Calculated properties

| formula | symmetry | system | method | remark | result |
|---|---|---|---|---|---|
| surface reaction MoOCl4(a) → MoOCl3(a) + Cl(a) on the Si termination of hexagonal MoSi2(10-11) | - | - | harmonic transition-state theory on RPBE//rev-vdW-DF2 | it probably has a faster way to split | decadic logarithm of the forward rate coefficient in s⁻¹ at 200 °C 11.9; decadic logarithm of the forward rate coefficient in s⁻¹ at 300 °C 12.1; decadic logarithm of the forward rate coefficient in s⁻¹ at 400 °C 12.3; log₁₀(k_−1/s⁻¹), reverse step, per site with θ = 1 for each reacting adsorbate, T = 300 °C 5.2; log10 of the reactive sticking coefficient at 300 °C 0.0 |
| InGaZnO4 | P2/m | Si on Ga's site next to interstitial O, Ga and Zn ordered in rows, charge 0, spin 1/2, about C1 symmetry, nucleus: Zn with 5 O at 2.00 to 2.28 Å, 2.36 Å from the atom with the most spin | DD-PBE0 on HSE06 geometries | this charge is never the stable one | quadrupole coupling constant of ⁶⁷Zn -9.78 MHz; integrated spin magnetization in the atom's Voronoi volume 0.011 electrons |
| Si | - | C_i-O_i, net spin 1 μB at charge +1 and 0 μB at charge 0 | DD-r2SCAN + one-dimensional multiphonon theory with HSE06 coupling | other routes probably dominate; such values missed their lab check badly, and real capture can be far faster | electron-capture cross section of the +1 charge state at room temperature, direct multiphonon process 1.5e-22 cm²; direct multiphonon hole capture cross-section at room temperature, charge state 0 7.2e-17 cm² |
| surface reaction W(C2H5)Cl4_ads → WCl4_ads + C2H5_ads over W(110) | - | - | harmonic transition-state theory on optB88-vdW//rev-vdW-DF2 | the same calculation in rev-vdW-DF2 missed its lab check on barriers; only an estimate, as no saddle converged | decadic logarithm of the forward rate coefficient in s⁻¹ at 200 °C 8.6; decadic logarithm of the forward rate coefficient in s⁻¹ at 300 °C 9.3; decadic logarithm of the forward rate coefficient in s⁻¹ at 400 °C 9.8; log₁₀(k_−1/s⁻¹), reverse step, per site with θ = 1 for each reacting adsorbate, T = 300 °C 4.4 |
| clean cubic TaN(100) in a distorted geometry | - | surface Ta atom (bonded to 5 N, and to O of the adsorbate; 0.1 Å below the adsorbate-free surface's top heavy atom) beside reacted N2O (split into N2 (on Ta) and O (on Ta)), coverage 0.65 per nm² | r2SCAN ΔSCF on r2SCAN+rVV10 geometries | its lab check passed, but had no case like this; the thin slab distorts; the surface is metastable, as it has a lower form; the slab is probably too thin, so it may be 0.4 eV off; its calibration, in a metal, may not carry over; other products may be lower | Ta 4f7/2 BE (vs. EF, one-point calibration to experiment) 24.67 eV |
| silicon-doped R3m InGaZnO4 with a dopant concentration of 3.1×10²¹ cm⁻³ (25% of the gallium sites) | - | crystal with Ga and Zn in separate layers, periodic array of neutral dopants, at the undoped r2SCAN lattice, no spin-orbit coupling | LAK on r2SCAN geometries | not checked against measurements | free-electron count per dopant 1 |
| gaseous V(NH2)4 | - | name: tetraamidovanadium | ωB97M-V//ωB97X-D3(BJ) | - | V(3d) character of the attached electron's orbital at the anion's equilibrium geometry 67 %; N(2p) character of the attached electron's orbital at the anion's equilibrium geometry 26 %; share of the attached electron's orbital in the relaxed anion not accounted for by the isolated atoms' occupied shells 4 %; root-mean-square (RMS) radius of the orbital occupied by the extra electron in the geometry-optimized anion 1.4 angstrom |
| Al2O3/Al0.25Ga0.75N(0001) interface | - | O vacancy (charge 0; 4.8 Å into the amorphous Al2O3 from the interface at the Ga face (0001) of Al0.25Ga0.75N; nearest its centre are Al at 1.5 Å, Al at 1.7 Å and Al at 1.9 Å) in a stack | PBEsol on HSE06 geometries | atoms' shifts narrowly missed their lab check; one small model of the interface; the glass has partly ordered; atoms move off their sites | initial-state contribution to the defect-induced O 1s binding-energy shift ΔEB of an individual atom 2.8 Å from the defect center (algebraically lower of 2 distinct shifts at that distance) -0.10 eV; change in O 1s binding energy on introducing the defect (initial-state model, single atom, higher in value of 2 kinds of site 2.8 Å from the defect centre) 0.04 eV; initial-state contribution to the defect-induced O 1s binding-energy shift ΔEB of an individual atom 2.9 Å from the defect center (algebraically lower of 2 distinct shifts at that distance) -0.57 eV; mean initial-state O 1s core-electron binding energy shift (ΔCEBE) induced by the defect on 2 atoms lying 2.9 Å from its centre, the higher in value of 2 classes at that radius -0.30 eV; initial-state contribution to the defect-induced O 1s binding-energy shift ΔEB of an individual atom 3.0 Å from the defect center (algebraically lower of 2 distinct shifts at that distance) -0.17 eV; change in O 1s binding energy on introducing the defect (initial-state model, single atom, higher in value of 2 kinds of site 3.0 Å from the defect centre) 0.11 eV |